## InGaZnO4 (IGZO) (space group P2/m, No. 10), Sn(In)-Zn(Ga), Ga and Zn ordered in rows, charge +1, spin 1/2, on the In site with 6 O at a mean 2.19 Å, about Cs symmetry, nucleus: Sn with 6 O at 2.07 to 2.11 Å, part of the defect, 5.81 Å from the atom with the most spin
DD-PBE0 on HSE06 geometries results
net unpaired spin inside the atomic Voronoi polyhedron: 0.000 electrons

## amorphous SiO2 film surface with an areal OH density of 4.1/nm², reaction O-H* + MoCl5 → O-MoCl4* + HCl at a full inhibitor layer of (dimethylamino)trimethylsilane (bound by SiMe3(NMe2) + H* → SiC3H9* + C2H7N; 2.8 per nm²), 1.45 nm² periodic slab model
rev-vdW-DF2//r2SCAN+rVV10 results
remark: not checked against measurements; one patch of a glass that a learned potential made; the separated products may be too high; the slab has a lower form
ΔE_rxn (separated reactants → separated products): 0.76 eV